Computed values

Pt2Au2Cu3 (P-1) by r2SCAN+rVV10 → density of states within about 0.4 eV of the Fermi level 0.407 states/eV per atom
HoFe2B2 (I4/mmm), (100) surface, 3.6 Å film by PBEsol+SOC → surface energy 2.4 J/m2
Zr2Ni2Au (No. 127), (101) surface, 10.4 Å film by EAM (force field) → surface energy 1.9 J/m2
V4Ru4Ir5 (No. 87), (100) surface, 14.5 Å film by DFT-PBEsol → mean distance to the nearest neighbour 2.543 Å, distance between the film's outermost nuclei 13.77 Å, shortest distance between two atoms 2.417 Å
Pt4PdZn5 (P4/mmm), (110) surface, 8.0 Å film by r2SCAN+SOC (remark: doubtful) → density of states within about 0.2 eV of the Fermi level 0.422 states/eV per atom
YRh2B2C, thin film exposing the (100) face, about 8 Å thick, with Pd for the outermost Rh by DFT-r2SCAN → work function 4.1 eV
baryte (BaSO4), (100) surface, 8.8 Å film by r2SCAN+D3(BJ)-ATM → electron affinity 0.8 eV
MnFe2PdNi2, thin film exposing the (110) face, about 7 Å thick by DFT-r2SCAN → calculated band gap 0.0 eV
ScMoO2 (No. 166), (11-20) surface, 7.6 Å film by DFT-HSE06 (remark: doubtful: it includes the strain energy of another functional's geometry) → surface energy 0.2 J/m2
K2MoO2S2 (No. 15) by HSEsol+SOC → calculated band gap 3.0 eV
BaSrMg4 (F-43m), neutral Ba interstitial, 24-atom cell by r2SCAN+SOC → density of states within about 0.4 eV of the Fermi level 0.713 states/eV per atom
Pd2Al (No. 62) by DFT-r2SCAN → density of states within about 0.4 eV of the Fermi level 0.342 states/eV per atom
SnPb2Se4 (No. 8) by optB88-vdW (remark: doubtful: it includes the strain energy of another functional's geometry) → formation energy -0.4 eV/atom
wurtz-stannite Ag2CdGeS4, point defect Bi_Ge, 1 in 4 by SCAN+rVV10 → net spin moment of the cell 0.996 μB, largest spin moment on one atom 0.131 μB
Pd15CuIn4 (No. 123) by SG4 → density of states within about 0.4 eV of the Fermi level 0.825 states/eV per atom
CaAg2ZnF8 (C2/m) by PET-MAD-S 1.6 (machine-learned potential) → formation energy -2.3 eV/atom